Computed values

At the rev-vdW-DF2 level, a sheet of ZrSnS4 (P2/m) (3 layers) shows an ionisation energy of 6.71 eV.

At the DFT-LDA level, the (010) face of Ge1 N4 Si2 (P21/m) (slab thickness = 5.9 Å) shows an ionisation energy of 6.43 eV.

At the RPBE level, the (100) face of tetragonal GeO2 (slab thickness = 11.1 Å) shows an ionisation energy of 8.27 eV.

According to PBE0@PBE, the (100) face of Al4 F3 N3 (C2) (slab thickness = 16.2 Å) has an ionisation energy of 6.12 eV.

At the BLYP level, a sheet of Sb3GaSeS3Te2 (remark: doubtful) shows an ionisation energy of 4.64 eV.

At the HSE06@PBE level, the (11-20) face of Al2 As3 Ga1 (P3m1) (slab thickness = 6.0 Å) shows an ionisation energy of 5.63 eV.

At the GGA-PBEsol level, a (001) film of ZrO2 (about 8 Å thick, with S for the outermost O) shows an ionisation energy of 6.69 eV.

According to HSE06@PBE, a freestanding sheet of Bi4 S1 Sb4 Se7 Te4 has an ionisation energy of 5.84 eV.

According to rev-vdW-DF2, a sheet of BaSnF4 (P4/nmm) (1 layer) has an ionisation energy of 5.77 eV.

At the GGA-PBEsol level, a neutral v_B center in a sheet of B1 N1 (supercell of 32 atoms at an in-plane biaxial strain of +1.6%) shows an ionisation energy of 6.03 eV.

According to PBE+D3(BJ), the (110) face of N2 O1 Si2 (Cmc21) (slab thickness = 14.0 Å) has an ionisation energy of 6.47 eV.

According to HSE06@PBE, a freestanding sheet of S1 Se1 Sn1 (C2/m) (thickness 1 layer) has an ionisation energy of 6.61 eV.